Calculated properties

* free pair of neutral tellurium and platinum atoms, lowest electronic state found, spin-unrestricted: scalar-relativistic r2SCAN net number of unpaired spins (0.4 Å apart) 2, net number of unpaired spins (0.45 Å apart) 0.00, net number of unpaired spins (0.5 Å apart) 0.00, net number of unpaired spins (0.6 Å apart) 2, net number of unpaired spins (0.7 Å apart) 0.00, net number of unpaired spins (0.8 Å apart) 0.00
* surface-bound C2H6 on aluminum-terminated Al3Ta(110): rev-vdW-DF2 (remark: this method missed its lab check) adsorption energy (negative if bound) -0.21 eV, formation energy (against CH4(g) and H2(g)) 0.50 eV
* chlorinated α-Al2O3(0001), with 5.1 terminal Cl and 5.1 bridging OH per nm², etch step *AlCl + *OH + HCl(g) → *AlCl-Cl + H2O(g) (HCl turning OH into H2O), 1.37 nm² cell: r2SCAN+rVV10 (remark: not checked against measurements; includes a rearrangement after desorption; the product is barely a minimum) desorption energy of the gaseous product -0.04 eV
* an isolated pair of neutral He and Ba atoms, lowest electronic state found, relative to the separate atoms: scalar-relativistic ωB97M-V (remark: not checked against measurements) interaction energy (0.35 Å apart) 672.1 eV, interaction energy (0.4 Å apart) 488.4 eV, interaction energy (0.45 Å apart) 366.8 eV, interaction energy (0.5 Å apart) 281.9 eV, interaction energy (0.6 Å apart) 172.5 eV, interaction energy (0.7 Å apart) 108.4 eV